First-principles data

## RuCoSrP2 in I-4m2
r²SCAN results
plasma frequency ωp: 3.44 eV
vF,rms: 4.82 ×10⁵ m/s
λ × ρ0: 21.7 ×10⁻¹⁶ Ω m²
smallest intraband plasma frequency: 2.04 eV
maximum plasma frequency: 3.96 eV
resistivity–mean free path product along the best axis: 16.8 ×10⁻¹⁶ Ω m²

## Mg2Sc6CO in Fm-3m
r²SCAN results
plasma frequency ωp: 1.22 eV
vF,rms: 1.13 ×10⁵ m/s
λ × ρ0: 45.2 ×10⁻¹⁶ Ω m²

## Y4SiN3 in P63/mmc
r²SCAN results
plasma frequency ωp: 3.09 eV
vF,rms: 6.65 ×10⁵ m/s
λ × ρ0: 35.6 ×10⁻¹⁶ Ω m²
smallest intraband plasma frequency: 1.33 eV
maximum plasma frequency: 3.66 eV
resistivity–mean free path product along the best axis: 25.7 ×10⁻¹⁶ Ω m²

## Sc2SbS in R3m
r²SCAN results
plasma frequency ωp: 3.01 eV
vF,rms: 3.63 ×10⁵ m/s
λ × ρ0: 20.1 ×10⁻¹⁶ Ω m²
smallest intraband plasma frequency: 1.92 eV
maximum plasma frequency: 3.42 eV
resistivity–mean free path product along the best axis: 15.9 ×10⁻¹⁶ Ω m²